Calculated properties

With r²SCAN, we obtain for tetragonal K$_{2}$Sr(O$_{2}$)$_{2}$ [No. 122] a D$_{calc}$ of 3.01 g/cm3, a signed distance to the hull of all other phases (positive above) of 81 meV per atom and an E$_{coh}$ per atom of 3.64 eV/atom.

Calculations on orthorhombic Rb$_{2}$PtO$_{2}$ [No. 71] (spin-restricted) with r²SCAN yield a D$_{calc}$ of 7.27 g/cm3 and an E$_{coh}$ per atom of 3.72 eV/atom.

Calculations on orthorhombic YbAuIn$_{2}$ [No. 63] with GGA-PBE yield a D$_{calc}$ of 10.35 g/cm3, a signed distance to the hull of all other phases (positive above) of 6 meV per atom, an E$_{coh}$ per atom of 2.86 eV/atom and a total DOS at the Fermi energy of 0.51 per eV per atom.

Calculations on cubic Ra (radium) [No. 229] with r²SCAN yield a D$_{calc}$ of 5.17 g/cm3, a signed distance to the hull of all other phases (positive above) of 0 meV per atom, an E$_{coh}$ per atom of 1.46 eV/atom and a total DOS at the Fermi energy of 1.02 per eV per atom. In experiments on Ra (Im-3m), the density is 5.5 g/cm³ (bcc, 293 K) and the cohesive energy is 159 kJ/mol, or 1.65 eV per atom (sublimation enthalpy at 298 K).

Calculations on Na5Li [P-6m2] with r²SCAN yield a D$_{calc}$ of 0.97 g/cm3, a signed distance to the hull of all other phases (positive above) of 22 meV per atom, an E$_{coh}$ per atom of 1.14 eV/atom and a total DOS at the Fermi energy of 0.46 per eV per atom.

With GGA-PBE, we obtain for tetragonal SmZn$_{4}$ [No. 139] a D$_{calc}$ of 7.30 g/cm3, a signed distance to the hull of all other phases (positive above) of 8 meV per atom and a total DOS at the Fermi energy of 0.65 per eV per atom.

Calculations on tetragonal tungsten silicide [No. 139] with GGA-PBE yield a D$_{calc}$ of 9.72 g/cm3, a signed distance to the hull of all other phases (positive above) of -250 meV per atom, an E$_{coh}$ per atom of 6.18 eV/atom and a total DOS at the Fermi energy of 0.076 per eV per atom. In the lab, it shows a density of 9.857 g/cm³ (tetragonal).

With r²SCAN, we obtain for L21 Ni$_{2}$TiGa a D$_{calc}$ of 7.87 g/cm3, a signed distance to the hull of all other phases (positive above) of -42 meV per atom, an E$_{coh}$ per atom of 4.76 eV/atom and a total DOS at the Fermi energy of 0.84 per eV per atom.